Computed values

Formula, Symmetry, Case, Theory, Remark, "d_min(Mo–Se), q = +1 [Å]", Magnitude of the Mo displacement from its lattice site for defect charge +1 [Å]
rock-salt PbSe, Fm-3m, molybdenum substitutional on lead (Mo_Pb), HSE, this charge state isn't settled, 2.65, 0.02